amorphous SiO2 network averaging 1/6 OH group per Si atom (model stoichiometry Si36O75H6), reaction Si-O + HBr → Si-Br + H-O of one molecule with one Si-O bond, min. found across such bonds
functional: PBE0-D3(BJ) on r2SCAN+rVV10 geometries
remark: barely checked against measurements; the glass is a bond-switching model; probably about 0.2 eV too low, to judge by coupled cluster on molecules; a higher saddle may lie on the way
energy of the activated complex relative to the free gas and the bare glass: 0.60 eV

amorphous InGaZnO4, reaction In-O + NH3 → In-NH2 + H-O of one molecule with one In-O bond, at one 2.27 Å bond picked for a low product, with the attacked In bonded to 5 O, and the leaving O to 1 Ga, 2 Zn and 1 In at angles of 90°, 95° and 118° to the bond
functional: r2SCAN on r2SCAN+rVV10 geometries
remark: barely checked against measurements; a learned potential made the glass; other bonds change too; probably about 0.2 eV too low, to judge by coupled cluster on molecules; the search is unsure in glasses with a metal; the attacked bond doesn't fully break; includes a lasting rearrangement of the glass
energy of the activated complex relative to the free gas and the bare glass: 2.01 eV

hydrogenated amorphous silicon carbonitride (SiCN:H) with 21% H (modelled as Si46N32C26H28), reaction Si-H + H2 → Si-H + H2 of one molecule with one Si-H bond, at one 1.46 Å bond picked as typical, with the attacked Si bonded to 1 H and 3 N, and the leaving H to 1 Si
functional: rev-vdW-DF2 on r2SCAN+rVV10 geometries
remark: barely checked against measurements; the glass is a bond-switching model; other bonds change too; this glass's gap and easiest reactions may be those of defects; probably about 0.2 eV too low, to judge by coupled cluster on molecules
energy of the activated complex relative to the free gas and the bare glass: 2.44 eV
barrier height from the molecule's lowest-energy configuration adjacent to the bond: 2.30 eV

amorphous La2Si2O7 network, reaction Si-O + HBr → Si-Br + H-O of one molecule with one Si-O bond, min. found across such bonds
functional: r2SCAN+rVV10
remark: barely checked against measurements; a learned potential made the glass; probably about 0.2 eV too low, to judge by coupled cluster on molecules; the search is unsure in glasses with a metal; the molecule may have easier ways to react
energy of the activated complex relative to the free gas and the bare glass: 1.22 eV